Simulation summary

Within DD-r²SCAN, a vacancy of O next to a vacancy of O in HfO2 (Pca21) (in its lowest form at each charge) (remark: not checked against measurements) is found to have a lowest principal value of the elastic dipole (positive if it expands the crystal) (charge 0) of -9.8 eV, a middle principal value of the elastic dipole (positive if it expands the crystal) (charge 0) of -4.5 eV and a highest principal value of the elastic dipole (positive if it expands the crystal) (charge 0) of -3.1 eV.
Me-amd* + N2H4* → HMe-amd* + NH2NH* on the Cu(111) surface (HMe-amd: N,N'-dimethylacetamidine, Me-amd: N,N'-dimethylacetamidinate) was studied in optB88-vdW//rev-vdW-DF2 (remark: not checked against measurements), where its reaction energy (each species adsorbed separately) equals 0.07 eV.